Within optB88-vdW, BiScSb$_{2}$Se$_{2}$Te$_{4}$ (Pm) (remark: doubtful: it includes the strain energy of another functional's geometry) is found to have a formation enthalpy of -0.53 eV atom⁻¹. Within PET-OMat-S (machine-learned potential), the Rh-Pd-Zn compound RhPd$_{3}$Zn$_{4}$ (P4/mmm) is found to have a formation enthalpy of -0.55 eV atom⁻¹. Li$_{2}$KAsBr$_{6}$ (R$\bar{3}$) was studied in PET-OMat-S (machine-learned potential), where its formation enthalpy equals -1.28 eV atom⁻¹. the Hf-Ag-Ni-Al compound Hf$_{2}$AgNi$_{3}$Al$_{2}$ (P$\bar{4}$m2) was studied in DFT-r2SCAN, where its formation enthalpy equals -0.46 eV atom⁻¹. BeSe (P-3m1) was studied in RPA@r²SCAN, where its formation enthalpy equals -0.91 eV atom⁻¹. Mo4C3 (R3m) was studied in DFT-r2SCAN, where its formation enthalpy equals -0.02 eV atom⁻¹. the Sc-Ti-Co compound ScTiCo$_{4}$ (F$\bar{4}$3m) was studied in SevenNet-0 (machine-learned potential), where its formation enthalpy equals -0.36 eV atom⁻¹. Within DFT-PBEsol, Pb2HgSnTe4 (#160) is found to have a formation enthalpy of -0.25 eV atom⁻¹. Within mBEEF, the zirconium tin selenide ZrSn$_{2}$Se$_{6}$ (R$\bar{3}$) (remark: doubtful: it includes the strain energy of another functional's geometry) is found to have a formation enthalpy of -0.59 eV atom⁻¹. Within DFT-HSE06, the La-Sc-Sn compound La$_{2}$ScSn$_{2}$ (Immm) is found to have a formation enthalpy of -0.82 eV atom⁻¹. HfTaNb (P3m1) was studied in DFT-PBEsol, where its formation enthalpy equals 0.06 eV atom⁻¹. Zn$_{5}$MgSe$_{2}$Te$_{4}$ (P3m1) was studied in DFT-PBEsol, where its formation enthalpy equals -0.56 eV atom⁻¹. In2Ga2P3Sb (R3m) was studied in SG4, where its formation enthalpy equals -0.15 eV atom⁻¹. Within DFT-PBEsol, the barium calcium zinc arsenide BaCaZnAs$_{2}$ (Cmc2$_{1}$) is found to have a formation enthalpy of -1.01 eV atom⁻¹. Ta3Mo5 (C2) was studied in r²SCAN+SOC, where its formation enthalpy equals -0.16 eV atom⁻¹. Within PBEsol+D3(BJ)-ATM, RbKLi2Se2 (P4mm) is found to have a formation enthalpy of -1.27 eV atom⁻¹. Within r²SCAN+SOC, wurtzite-derived Mg$_{2}$PN$_{3}$ (remark: doubtful: it includes the strain energy of another functional's geometry) is found to have a formation enthalpy of -1.12 eV atom⁻¹. the zirconium sulfide Zr$_{2}$S (P$\bar{3}$m1) was studied in DFT-r2SCAN, where its formation enthalpy equals -1.27 eV atom⁻¹. Bi$_{3}$SbSe$_{2}$Te$_{4}$ (Pm) was studied in PBEsol+D3(BJ), where its formation enthalpy equals -0.26 eV atom⁻¹. Within DFT-r2SCAN, the Co-Cu-Al compound CoCu$_{5}$Al$_{6}$ (C2/m) is found to have a formation enthalpy of -0.27 eV atom⁻¹. the rubidium barium thallium iodide RbBa$_{2}$TlI$_{6}$ (R3) was studied in PET-MAD-S 1.6 (machine-learned potential), where its formation enthalpy equals -1.86 eV atom⁻¹. V2Se5 (C2/c) was studied in DFT-PBEsol, where its formation enthalpy equals -0.46 eV atom⁻¹. the cadmium zinc telluride Cd$_{3}$Zn$_{2}$Te$_{5}$ (Imm2) was studied in DFT (LDA), where its formation enthalpy equals -0.38 eV atom⁻¹. Within DFT-PBEsol, the aluminum tantalum niobium selenide Al$_{2}$TaNbSe$_{8}$ (Immm) is found to have a formation enthalpy of -0.62 eV atom⁻¹.